Computed values

loss of H⁺ from gas-phase WHCl2⁺ leaving neutral WCl2 by ωB97M-V//ωB97X-D3(BJ) (remark: not checked against measurements; a ground state's spin is unsure) → fragmentation energy at 0 K 8.29 eV
monoclinic HfO2, Tc incorporated on the Hf sublattice, μ_tot(q = -3) = 0 μB, μ_tot(q = -4) = 1 μB, q = -3 in a metastable atomic configuration by HSE06 hybrid DFT (remark: one charge is never the lowest (negative U); a lower electronic state was found; such energies were too low in their lab check) → vertical emission energy for radiative electron capture at charge state -3 0.70 eV, optical ionization energy (vertical) for electron detrapping from charge -4 2.77 eV
Ta(NH2)F5* dissociation to Ta(NH)F5* + H* over ε-TaN(10-11) with N termination by r2SCAN+rVV10//rev-vdW-DF2 (remark: the same calculation in rev-vdW-DF2 missed its lab check; a bond is so stretched that an adsorbate may be little more than its pieces; the barrier may be far too high, as the path may not begin at the reactant's lowest pose; further bonds break past the saddle) → activation barrier relative to the adsorbed reactant 1.83 eV
Rh adatom on free-standing monovacancy graphene (one C atom missing), at its adsorption site by r2SCAN+rVV10 (remark: this method missed its lab check) → normal distance to the central plane of the 2D layer 1.28 Å